DFT results

Compound	Symmetry	Case	Theory	Remark	Formation energy [eV]
ScNi2Ga	Fm-3m	neutral Ni vacancy, 32-atom cell, from the pure elements	HSE	doubtful: it includes the strain energy of another functional's geometry	0.47